## monoclinic ZrO2, pair made of Ti on the Zr site and Sc on the Zr site, charge 0, spin 1/2, about C1 symmetry, nucleus: Zr with 7 O at 2.06 to 2.26 Å, 2.26 Å from the atom with the most spin
PBEsol on HSE06 geometries results
remark: a lower, rearranged state exists
⁹¹Zr quadrupole coupling constant C_Q: -31.2 MHz
integrated spin magnetization in the atom's Voronoi volume: -0.010 electrons

## interstitial H near the interface of orthorhombic HfO2(100) on amorphous SiO2, 1.5 Å into the amorphous SiO2 from interface 2, bonded to 1 O at charge +1, bonded to 1 Hf + 1 Si at charge -1
HSE06 results
remark: one site in one model; the H stays a proton, with its electrons on the stack's own atoms; this method missed its lab check
Fermi contact coupling of 29Si at the atom carrying the most spin, charge state 0: -1090.7 MHz

## Si3H8* dissociation to SiH3SiH2SiH2* + H* on the Co/Si termination of CoSi(100), Cp-precovered at 1.9 nm⁻², A = 1.56 nm²
r2SCAN+rVV10//rev-vdW-DF2 results
remark: the same calculation in rev-vdW-DF2 missed its lab check on clean surfaces' barriers; the slab's lower magnetic state isn't used
E_TS − E(gas-phase reactant): -3.24 eV

## SiN:H (Si-rich, amorphous, H content 13 at.%, model Si52N56H16), reaction Si-Si + NH3 → Si-NH2 + H-Si of one molecule with one Si-Si bond, for cleavage of one 2.6 Å bond chosen for its low TS energy, with attack on Si bound to 2 N and 2 Si, the leaving-group Si joined to 1 N and 3 Si at 109°, 112° and 126° to the cleaved bond
r2SCAN+rVV10 results
remark: the glass is a bond-switching model
calculated zone-centre energy gap of the cell prior to the molecule's arrival: 2.65 eV
calculated reactant-state energy gap of the cell at the Gamma point (molecule alongside): 2.43 eV
calculated supercell band gap at Γ in the product state: 2.78 eV

## indium gallium oxide (amorphous, 1 In per 2 Ga), Ga atom (bonded to 5 O; 2.36 Å from the defect) at interstitial H (charge -1; as a hydroxyl; nearest metals Ga at 2.4 Å, Ga at 2.6 Å, In at 2.6 Å, Ga at 2.7 Å and In at 3.0 Å)
r2SCAN results
remark: such values missed their lab check; a learned potential made the glass; metals trap two of the electrons, and in HSE06 such forms are almost never as stable as charge +1
⁷¹Ga quadrupole coupling constant (C_Q): 10.8 MHz
quadrupolar asymmetry parameter η_Q: 0.77

## gaseous SiH3(OtBu), name: (tert-butoxy)silane
binary-encounter-Bethe (BEB) theory on G0W0 levels//ωB97X-D3(BJ) results
remark: this method missed its lab check
σ_max (total electron-impact ionization): 17.3 Å²

## α-Al2O3(1-102) following HBr adsorption on the bare surface to θ = 4.1 nm⁻², cell area 1.22 nm²
RPBE//r2SCAN+rVV10 results
vacuum level shift relative to the unmodified surface, referenced to the electrostatic potential deep in the slab: 1.85 eV

## amorphous In-Ga-Zn oxide (In:Ga:Zn = 2:1:2), O atom (bonded to 2 In and 2 Zn at 2.03 to 2.13 Å), defect-free, quenched sample 6
r2SCAN with semicore states results
remark: such values missed their lab check; a learned potential made the glass; the sign means little, as η is near 1
C_Q (e²qQ/h) of ¹⁷O: -2.79 MHz

## breaking of the Si-N bond in a cluster model of SiCN, Si(NH2)3-N(CH3)SiH3, by HF with H3O⁺ participation in the aqueous phase, 3 more waters included explicitly, 1 mol dm⁻³ etchant with its components already associated, proceeds associatively
r2SCAN-D4/SMD//B3LYP-D4 results
remark: this method missed its lab check; in ωB97M-V/SMD it lies below a neighboring minimum, so is no barrier from that side
ΔG(TS5) vs. separated reactants (H transfer, 25 °C): -135.0 kJ/mol

## fourth transition state in the aqueous cleavage of the Si-O bond of Si(CH3)(OH)2-OSi(OH)3 (a cluster model of a low-k organosilicate) by HF2⁻ with NH4⁺, 3 further explicit waters, etchant at 1 mol/L, its parts already together, associative path; at this point: Si-O breaks
B3LYP-D4/C-PCM results
internuclear distance of the scissile Si–O bond to the leaving group: 2.294 Å
imaginary frequency magnitude: 113 cm-1

## magnesium on the Ni sublattice at the Σ3 (111)[1-10] symmetric tilt grain boundary in NiAl with the CsCl structure, segregant areal density 7.04 nm^-2
r2SCAN + Landauer transport results
remark: this method missed its lab check on pure metals' clean boundaries; the solute changed the boundary's structure; may not be converged
solute contribution to the specific grain boundary resistance: 1.11 fΩ m²
ASR (area-specific resistance): 1.81 fΩ m²
electron reflection coefficient R (mean): 66.1 %
areal Landauer conductance: 0.3658 ×10¹⁵ S/m²

## α-cristobalite SiO2(101) with a single-silanol density of 4.9 nm⁻², reaction Zn-O-H* + ZnEt2 → Zn-O-ZnEt* + C2H6 (next cycle's ligand exchange; following O-H* + ZnMe2 → O-ZnMe* + CH4 and then O-ZnMe* + H2O → O-Zn(OH)* + CH4; the grafted Zn is bonded to one O and one OH of the surface), simulation cell of area 1.63 nm²
transition-state theory on HSE06-D3(BJ)//r2SCAN+rVV10 results
remark: r2SCAN+rVV10 missed its lab check on barriers; a barrierless path may exist; the reference surface relaxed to a lower form
log_10 k(300 °C) for barrier crossing by the adsorbed reactant (k in s⁻¹): 3.2
log_10 k(400 °C) for barrier crossing by the adsorbed reactant (k in s⁻¹): 4.6